{"formula": "Hf6W3Mo2Re6Zn", "sg": "C2", "xc": "r2SCAN", "mean E_vac for a set of vacancies [eV]": 3.28}
{"formula": "In3W4N6", "sg": "P-6m2", "xc": "r²SCAN+rVV10", "ρ [g/cm^3]": 11.70, "formation energy with respect to competing phases [meV per atom]": 12, "cohesive energy [eV atom⁻¹]": 5.87, "D(E_F) [per eV per atom]": 0.24}